Computed values

MgRh<sub>2</sub>Zn<sub>6</sub> (C2/m, #12) was studied in r2SCAN, where its formation enthalpy equals -0.31 eV atom⁻¹.
Within r2SCAN, CoIr<sub>4</sub> (I4/m, #87) is found to have a formation enthalpy of 0.01 eV atom⁻¹.
Cl<sub>2</sub>I<sub>4</sub>NpRb<sub>2</sub> (C2/m, #12) was studied in r2SCAN+U, where its formation enthalpy equals -1.69 eV atom⁻¹.
C16H12BrMnN2O3S (P-1) was studied in r2SCAN+rVV10, where its formation enthalpy equals -0.18 eV atom⁻¹.
Within r2SCAN, InZrF5 (P21/c) is found to have a formation enthalpy of -3.42 eV atom⁻¹.
Within r2SCAN, YMnGa2 (Cmcm, no. 63) is found to have a formation enthalpy of -0.55 eV atom⁻¹.
Within r2SCAN, AgIn<sub>8</sub>Mg<sub>2</sub> (P4/mmm, #123) is found to have a formation enthalpy of -0.04 eV atom⁻¹.
Within r2SCAN, GeNi<sub>2</sub>Ti (Fm-3m, #225) is found to have a formation enthalpy of -0.50 eV atom⁻¹.